(010) Cd2Hg3STe4 surface in Cm, No. 8, thickness t = 9.0 Å / r²SCAN / ionization energy: 5.42 eV
Hf5Sn3 in P63/mcm, neutral Sn interstitial, 32-atom cell, Hf-rich / r²SCAN (remark: doubtful) / defect formation energy: 0.99 eV
orthorhombic PbZrO3, Hf_Zr defect, on 1 of 8 sublattice sites / evGW0@r2SCAN / calculated widest gap near the Fermi level: 3.807 eV / calculated gap between filled and empty levels: 3.807 eV
MgAl2O4 in Cmcm, No. 63, P_O defect (next to 2 Al and 2 Mg), on 1 of 40 sublattice sites / LDA (remark: doubtful: it includes the strain energy of another functional's geometry) / substitution energy: 10.49 eV
NbMnFeAl in F-43m / PBEsol / density of states within about 0.4 eV of the Fermi level: 0.925 states/eV per atom / spin polarisation near the Fermi level: -53.33 % / largest spin moment on one atom: 0.680 μB
Cr2InS4 in I41/amd, V substituting for Cr, 1 in 8 / r2SCAN+rVV10 / density of states within about 0.4 eV of the Fermi level: 0.322 states/eV per atom / spin polarisation near the Fermi level: 72.91 % / net spin moment of the cell: 26.11 μB / largest spin moment on one atom: 3.217 μB
Sr2Ni3 in Immm, (100) surface, 8.4 Å film / HISS / work function: 2.61 eV
ordered Cs2S0.5Se0.5 in R-3m, No. 166 / r²SCAN / lattice constant a: 5.868 Å / lattice constant c: 28.77 Å
DyPd2Pb in Fm-3m, No. 225 / PBEsol+U (remark: doubtful: the run may have ended in a false, metastable or unconverged electronic or spin state) / net moment: 1.12 μB/atom
AlGa3P2Sb2 in Pm / PET-OMAD-S (machine-learned potential) / volume: 24.0 Å³/atom
Pd4Au3Al in I4/mmm, No. 139, Vac_Pd^{0} defect, pure-element reservoirs, 32-atom supercell / PBEsol / defect formation energy: 1.25 eV
Y3As2PO12 in C222 / PBEsol / energy of formation: -2.41 eV/atom
chalcopyrite AgGaS2 in I-42d, No. 122 / r²SCAN / calculated smallest direct gap: 1.497 eV; vs experiment: band gap = 2.73 eV (direct)
MnSi2 in I4/mmm, (001) surface, 11.0 Å film / HSE06 (remark: doubtful) / work function: 4.58 eV
Ag4Al3 in Cm, No. 8 / r²SCAN / volume: 16.5 Å³/atom
Hf5Sn4 in P6_3/mcm, No. 193, Vac_Hf^{0} defect (7-fold site), Hf-rich environment, 36 atoms per supercell / PET-OMAD-S (machine-learned potential) / defect formation energy: 1.64 eV
Mg2CdHgSe4 in I-42m, No. 121 / MACE-MPA-0 (machine-learned potential) / elastic constant C44: 22.39 GPa / Poisson's ratio (Hill average): 0.336
Cd2HfSnO6 in P2_1/c, No. 14 / PBEsol / hole mass (harmonic mean over directions): 2.634 m_e / energy of mixing from CdSnO3 and CdHfO3 in the Pnma structure: -4.152 meV/atom
Au3GeSb in P-1, (100) surface, 8.5 Å film / HSE06 / work function: 4.50 eV
(010) P4N6O surface in Pnnm, No. 58, thickness t = 10.3 Å / PBEsol / electron affinity: 4.44 eV
Zn in R-3m / r²SCAN / density of states within about 0.4 eV of the Fermi level: 0.244 states/eV per atom
Cd2HgSe3 in P21, neutral Se vacancy (site 2 of 3), 24-atom cell, from the pure elements / PBEsol / defect formation energy: 1.82 eV
K2TaSnO6 in Fm-3m, No. 225, Sn_i^{0} defect, pure-element reservoirs, 30-atom supercell / r²SCAN (remark: doubtful: it includes the strain energy of another functional's geometry) / defect formation energy: 0.04 eV
CaZnAsCl, Se_Cl defect in a sheet, on 1 of 8 sublattice sites / LDA (remark: doubtful) / net spin moment of the cell: 0.000 μB / largest spin moment on one atom: 0.000 μB
Sr2TiRuO6 in Fm-3m, No. 225 / r²SCAN (remark: doubtful) / density of states within about 0.4 eV of the Fermi level: 0.230 states/eV per atom
KMgCuS2 in P-1 / HSE06 / calculated widest gap near the Fermi level: 3.685 eV / calculated gap between filled and empty levels: 3.685 eV
Ga4Al2N5P in Cm, No. 8, Vac_Ga^{0} defect (site 1 of 4), periodic cell with 36 atoms / r2SCAN+D4 (remark: doubtful: the moment doesn't fit the electron count, so bands are partly filled on this k-mesh) / net spin moment of the cell: 1.186 μB / largest spin moment on one atom: 0.429 μB
InAlO3 in Pnma, No. 62 / PBEsol / calculated band gap: 2.48 eV
(010) CrPt5 surface in Cmmm, No. 65, thickness t = 5.8 Å / HISS / density of states within about 0.2 eV of the Fermi level: 0.380 states/eV per atom / spin polarisation near the Fermi level: 14.12 % / largest spin moment on one atom: 3.478 μB
LiBaPO4 in Cc, No. 9, N_O defect (site 2 of 4), on 1 of 24 sublattice sites / MACE-MPA-0 (machine-learned potential) / substitution energy: 4.62 eV
ScPd2Ni in P4/mmm, No. 123 / r²SCAN / density of states within about 0.4 eV of the Fermi level: 0.650 states/eV per atom / spin polarisation near the Fermi level: -45.42 % / largest spin moment on one atom: 0.419 μB
V3S4 in P6_3/m, No. 176 / r²SCAN / density of states within about 0.4 eV of the Fermi level: 0.508 states/eV per atom